At the HSE06 (partly with r²SCAN force constants) + T-matrix and Boltzmann transport level, sodium incorporated on the silicon sublattice in 3C-SiC (F-43m) (uncharged, 3 unpaired e⁻) (remark: the same calculation in r2SCAN missed its lab check; leaves out scattering by the defect's spin or reorientation; may not be converged in the phonon mesh; the change in the bonds probably reaches beyond the atoms calculated; from a small supercell, whose images affect the defect strongly) shows a threshold defect concentration (lowering the lattice thermal conductivity at 300 K by 10%) of 2.6e+18 cm⁻³ and a threshold defect concentration (lowering the lattice thermal conductivity at 300 K by 50%) of 5.7e+19 cm⁻³.

According to r²SCAN + T-matrix and Boltzmann transport, niobium incorporated on the gallium sublattice in ZnInGaO4 (R3m) (modeled as ordered, net charge +2 per defect, ignoring phonon scattering by free carriers, mean over all directions) (remark: this method missed its lab check on dopants that give free carriers; the defect's scattering is probably a little low; the real, disordered material conducts heat much less well) has a threshold defect concentration (lowering the lattice thermal conductivity at 300 K by 10%) of 9e+19 cm⁻³.

At the PBEsol (partly with r²SCAN force constants) + T-matrix and Boltzmann transport level, interstitial Li in wurtzite GaN (P63mc) (charge +1, no free-carrier scattering, averaged over directions) (remark: the same calculation in r2SCAN missed its lab check on dopants that give free carriers; the defect's scattering is probably a little low) shows a threshold defect concentration (lowering the lattice thermal conductivity at 300 K by 10%) of 1.5e+19 cm⁻³ and a threshold defect concentration (lowering the lattice thermal conductivity at 300 K by 50%) of 3.4e+20 cm⁻³.

According to HSE06 (partly with r²SCAN force constants) + T-matrix and Boltzmann transport, interstitial phosphorus in w-AlN (-1 charge state, excluding phonon scattering by free carriers, isotropic average) (remark: the same calculation in r2SCAN missed its lab check on dopants that give free carriers; the defect's scattering is probably a little low) has a threshold defect concentration (lowering the lattice thermal conductivity at 300 K by 10%) of 1.5e+18 cm⁻³ and a threshold defect concentration (lowering the lattice thermal conductivity at 300 K by 50%) of 2.5e+19 cm⁻³.

At the r²SCAN + T-matrix and Boltzmann transport level, niobium incorporated on the aluminum sublattice in sapphire (Al2O3) (q = -1, 3 unpaired e⁻, directional avg., excl. free-carrier scattering) (remark: this method missed its lab check on dopants that give free carriers; the defect's scattering is probably a little low; leaves out scattering by the defect's spin or reorientation) shows a threshold defect concentration (lowering the lattice thermal conductivity at 300 K by 10%) of 2.1e+19 cm⁻³ and a threshold defect concentration (lowering the lattice thermal conductivity at 300 K by 50%) of 3.6e+20 cm⁻³.

At the HSE06 (partly with r²SCAN force constants) + T-matrix and Boltzmann transport level, chlorine incorporated on the oxygen sublattice in periclase (MgO) (+1 charge state, excluding phonon scattering by free carriers) (remark: the same calculation in r2SCAN missed its lab check on dopants that give free carriers; the defect's scattering is probably a little low) shows a threshold defect concentration (lowering the lattice thermal conductivity at 300 K by 10%) of 4e+19 cm⁻³ and a threshold defect concentration (lowering the lattice thermal conductivity at 300 K by 50%) of 8.6e+20 cm⁻³.

At the PBEsol (partly with r²SCAN force constants) + T-matrix and Boltzmann transport level, antimony on a lattice site in cubic diamond (C) (neutral charge state with 1 unpaired electron) (remark: the same calculation in r2SCAN missed its lab check; leaves out scattering by the defect's spin or reorientation; rough, as its electronic state depends on the k-points; the force constants are rough; sensitive to a small gap between the defect's levels) shows a threshold defect concentration (lowering the lattice thermal conductivity at 300 K by 10%) of 1e+18 cm⁻³ and a threshold defect concentration (lowering the lattice thermal conductivity at 300 K by 50%) of 1.7e+19 cm⁻³.